Computed values

GaZn₂Cu₈ [C2/m]
functional: r2SCAN
E_f: -0.1 eV/atom

NpCs₆O₆ [R-3]
functional: r2SCAN
E_f: -2.1 eV/atom

CoZn₂F₆ [C2/c]
functional: r²SCAN+U
E_f: -2.4 eV/atom

Fe₂TaHf [Fm-3m]
functional: r2SCAN
E_f: -0.1 eV/atom

NbCr₃Ag₂S₈ [P2/m]
functional: r2SCAN
E_f: -0.8 eV/atom

MnPaPu2O8 [Cmm2]
functional: r²SCAN+U
E_f: -3.2 eV/atom

SrBi5 [Cmmm]
functional: r²SCAN+rVV10
E_f: -0.3 eV/atom

Sn₂MnSc₆ [P-62m]
functional: r2SCAN
E_f: -0.5 eV/atom